DFT results

compound & space group & method & work function φ [eV] \\
\hline
(100) N$_5$Nb$_4$ surface & I4/m & r²SCAN & 3.74 \\
(10$\bar{1}$2) AlNV$_2$ surface & P6$_3$/mmc & r²SCAN & 3.85 \\